Ru(0001), with a quarter layer of O in hcp hollows (2×2), reaction BuSH → SBu* + H* (by S-H scission, on the surface's metal atoms; BuSH = butanethiol), 1.01 nm² cell by r2SCAN+rVV10 → net Bader charge of the reacting S atom at the TS -0.19 e, net Bader charge of the reacting H atom at the TS -0.02 e